WRe4OsC4 [P-6m2] by r2SCAN -> bulk modulus B 422 GPa
cubic BAs [F-43m], (311) surface by r2SCAN+rVV10 (remark: may be polar) -> surface energy σ 2.1 J m⁻²
Sc4NbB4O3 [P-3m1] by r2SCAN -> mass per unit volume 4.89 g/cm^3, energy relative to the most stable decomposition products 36 meV/atom, cohesion energy 6.71 eV/atom, DOS(E_F) 0.26 per eV per atom
MgBe3TiB3P3O18 [P31c] by HSE06 -> theoretical E_gap 4.4 eV
SrHf2O5 [#4] by r2SCAN -> heat of formation -3.7 eV/atom
ZnMn3Te4 [#164] by HSE06 -> theoretical E_gap 1.3 eV
Ti5Co8Cu2In5 [I4/m] by r2SCAN (remark: the magnetic order is undecided) -> maximum local moment m_max 1.44 Bohr magnetons, saturation magnetization 0.00 T, magnitude of the spin polarization at the Fermi level 0.00 %, E(lowest non-FM order) − E(FM) -4 meV per magnetic atom
SiTe [Cmc21] by r2SCAN+rVV10 -> theoretical E_gap 0.7 eV [experiment: SiTe (amorphous): optical gap = 1.24 eV (mobility edge to mobility edge transition, pump-probe reflectivity)]
CuHfSnO5 [#4] by r2SCAN+rVV10 -> volume per atom 12 Å³ per atom
Sr2TiSiO6 [#225] by r2SCAN+rVV10 -> heat of formation -3.4 eV/atom
Y2Cu2MgS5 [C2/m] by r2SCAN+rVV10 -> volume per atom 18 Å³ per atom
MgMn3CoNi3 [#166] by r2SCAN -> magnetic moment per atom 1.8 μB per atom
Ba3Sn3N4 [#107] by r2SCAN -> volume per atom 26 Å³ per atom
MgMn2MoO6 [#146] by r2SCAN+U -> heat of formation -2.2 eV/atom
Sr3SnS5 [Pbcn], no spin by r2SCAN -> theoretical E_gap 2.6 eV
spinel Cu2GeO4 [I41/amd] by r2SCAN+U -> spin-spiral energy gain over the lowest collinear state 0.0 meV per magnetic atom, twist rate of the spin spiral 0 ° per nm, spin-spiral turn angle between the closest neighbors that turn, measured from collinear alignment 0.00 degrees
Zn2WO5 [#7] by r2SCAN -> heat of formation -2.0 eV/atom
Cu2Fe2TeSe3 [#5] by r2SCAN -> volume per atom 22 Å³ per atom
AuRe3Se4 [#2] by r2SCAN+rVV10 -> magnetic moment per atom 0.0 μB per atom
ZnScN [#143] by r2SCAN -> volume per atom 13 Å³ per atom
LuCo2Tl [#51] by r2SCAN -> heat of formation -0.1 eV/atom
Li3AlN2 [#206] by diffusion Monte Carlo on cohesion (with LDA's fixed nodes, against r2SCAN) -> ΔE_coh (DMC − DFT) 0.03 eV/atom
CaMn3Ge [#8] by r2SCAN -> volume per atom 20 Å³ per atom
Mg2Cr3MoTe8 [#166] by r2SCAN+rVV10 -> bulk modulus B 55 GPa
Gd2UO6 [#71] by HSE06 -> theoretical E_gap 3.0 eV
MgHfZn2 [#143] by r2SCAN -> mass per unit volume 7.90 g/cm^3, energy relative to the most stable decomposition products 78 meV/atom, cohesion energy 2.89 eV/atom, DOS(E_F) 0.46 per eV per atom
SrTi3O4 [#40] by r2SCAN+U -> volume per atom 13 Å³ per atom
ReCoCu2AuGe [P3m1] by r2SCAN -> mass per unit volume 12.97 g/cm^3, energy relative to the most stable decomposition products 330 meV/atom, cohesion energy 4.29 eV/atom, DOS(E_F) 0.41 per eV per atom
YFe4Al8 [I4/mmm] by r2SCAN -> bulk modulus B 118 GPa
Ti2RuO [#63] by r2SCAN -> mass per unit volume 7.09 g/cm^3, energy relative to the most stable decomposition products 78 meV/atom, cohesion energy 6.37 eV/atom, DOS(E_F) 0.29 per eV per atom
Li4Cu5AuAs2Cl2 [#139] by r2SCAN -> magnetic moment per atom 0.0 μB per atom
Cu2MoO3 [#143] by r2SCAN -> magnetic moment per atom 0.0 μB per atom